DFT results

At the r²SCAN molecular dynamics level, one impact of a neutral 25 eV Kr atom on Mo(110) without adsorbates (at normal incidence, aiming point 0.1 Å from the highest Mo atom, line of incidence 0.10 Å from surface Mo and 1.47 Å from Mo at a depth of 2.1 Å, substrate at 0 K, depths relative to the highest substrate atom, positive into the substrate) (remark: one trajectory, not a mean) shows a depth of the projectile at t = 79.9 fs of -1.82 Å, a depth of the projectile at t = 119.8 fs of -2.48 Å, a depth of the projectile at t = 155 fs of -3.09 Å and a depth of the projectile at t = 191 fs of -3.72 Å.
At the harmonic transition-state theory on rev-vdW-DF2 level, the surface reaction between WOF<sub>4</sub>* and Si(CH<sub>3</sub>)<sub>3</sub>* giving WOF<sub>3</sub>* and SiF(CH<sub>3</sub>)<sub>3</sub>* on tungsten (110) (remark: this method missed its lab check on barriers; the path may rise further; a lower minimum lies just before the saddle; only an estimate, as no saddle converged; further bonds break past the saddle) shows a log10 k<sub>fwd</sub> (s⁻¹ per site, unit coverages) at 200 °C of 1.0, a log10 k<sub>fwd</sub> (s⁻¹ per site, unit coverages) at 300 °C of 3.1 and a log10 k<sub>fwd</sub> (s⁻¹ per site, unit coverages) at 400 °C of 4.5.